With N12-SX, we obtain for Mg₂ZnO₃ (magnesium zinc oxide) (P3m1, #156) (under 3 GPa pressure) a calculated E_gap of 3.96 eV. Calculations on MnFe₃ intermetallic (Pm-3m, #221) with PBEsol+DMFT yield a calculated E_gap of 0.00 eV. With HSE06, we obtain for MgCaAuAg intermetallic (F-43m, #216) a calculated E_gap of 0.00 eV. With DD-r2SCANH, we obtain for Mg₂Si₂P₃As (C2, #5) a calculated E_gap of 2.16 eV. With r2SCAN0, we obtain for LaAuCdSb₂ (lanthanum gold cadmium antimonide) (P3m1, #156) a calculated E_gap of 1.17 eV. With BLYP, we obtain for In4CN2O (I-42m) a calculated E_gap of 0.00 eV. Calculations on BaCa₄Zn intermetallic (P4/mmm, #123) with HSE12s yield a calculated E_gap of 0.00 eV. With evGW@r2SCAN, we obtain for SbAlO₃ (Pm-3m, #221) a calculated E_gap of 1.68 eV. With PBEsol, we obtain for La₃AlO (lanthanum aluminum oxide) (Pm-3m, #221) (+1.12% shear, axes [110] and [001]) a calculated E_gap of 0.00 eV. With HSE06, we obtain for Ba₂H₃Br (P-3m1, #164) (+1.5% shear, axes [11-20] and [1-100]) a calculated E_gap of 3.09 eV. With DD-PBE0, we obtain for Na2TlBiI4Br2 (P1) a calculated E_gap of 3.63 eV. With vdW-DF-cx, we obtain for Mg₆ZnO₇ (magnesium zinc oxide) (I4/mmm, #139) (+2.4% (110) biaxial strain) a calculated E_gap of 2.79 eV. Calculations on SrGa₄O₇ (strontium gallium oxide) (C2/c, #15) (uniaxial [010] strain of +1.5%) with SCAN0 yield a calculated E_gap of 5.30 eV. With GW (G₀W₀@PBE), we obtain for α-CdP₂ (uniaxial [010] strain of -1.5%) a calculated E_gap of 1.98 eV. In experiments on unstrained CdP2 (phase not stated), the band gap is 2.02 eV. With HSE06+D3(BJ), we obtain for TaWSe3S (Pm) (+0.75% biaxial strain in the (001) plane) a calculated E_gap of 0.00 eV. With LDA, we obtain for MgCd₅S₆ (magnesium cadmium sulfide) (Cm, #8) (-1.2% (010) biaxial strain) a calculated E_gap of 1.13 eV.